Computed values

Compound  Space group  Functional  Result
Ba6Os2ON6  R-3  DFT (r2SCAN)  magnetic moment on the osmium atom 0.37 Bohr magnetons
EuCaCl4  Cmmm, #65  r²SCAN+rVV10  magnetic moment on the europium atom 6.86 Bohr magnetons